AlGa$_2$SbTe$_6$ (P1) / r²SCAN+rVV10 / E$_f$ -0.32 eV per atom
Pd$_2$NiO$_5$ (Cc) / r²SCAN+U / mean atomic volume 10.6 Å3/atom
V2OCl4 (P-1) / r²SCAN+U+rVV10 (remark: the magnetic order is undecided) / maximum local moment m$_{max}$ 1.53 μB / magnetization 0.33 T / energy by which FM order is favored over the best competing order 0.0 meV per magnetic atom
Ba3Sc2V2As2O5 (I4/mmm) / r2SCAN / compression modulus 89 GPa
Ga$_6$MgGeAs$_8$ (F$\bar{4}$3m) / r2SCAN / mean atomic volume 23.4 Å3/atom
Au$_2$O$_3$Se$_3$S (P1) / HSE06+D3 / computed lowest direct bandgap 0.85 eV / density ρ 6.94 g cm⁻³
GaCu$_5$O$_3$S (P2$_1$/c) / r²SCAN+rVV10 / density ρ 6.29 g cm⁻³ / energy relative to the most stable decomposition products 85 meV atom⁻¹ / E$_{coh}$ 4.31 eV per atom
Ni$_4$Fe (I4/m) / r2SCAN / modulus of elasticity in shear 94 GPa / Young's modulus 246 GPa
Cr$_2$Se$_2$S(110) slab (Pna2$_1$) / r²SCAN+rVV10 / surface energy σ 1.01 J m⁻²
Pb$_3$CaOSe$_3$ (P4/mmm) / r²SCAN+rVV10 / compression modulus 58 GPa
Mg$_2$P$_2$O$_6$·10H$_2$O (P$\bar{1}$) / r²SCAN+rVV10 / E$_f$ -1.47 eV per atom
SbICl$_6$ (C2/m) / optB86b-vdW / computed lowest direct bandgap 0.67 eV
Ni$_3$GeS$_5$ (P2$_1$/m) / r²SCAN+rVV10 / net magnetization 0.00 μB per atom
Rh$_2$Si$_3$Bi (P2$_1$/m) / r2SCAN / E$_f$ -0.33 eV per atom
Rh$_5$CoZr$_2$ (P4/mmm) / r2SCAN / maximum local moment m$_{max}$ 1.93 μB / magnetization 0.00 T / magnitude of the spin polarization at the Fermi level 0.00 % / energy by which FM order is favored over the best competing order -45 meV per magnetic atom
CrTeI (I4$_1$md) / r²SCAN+rVV10 / compression modulus 32 GPa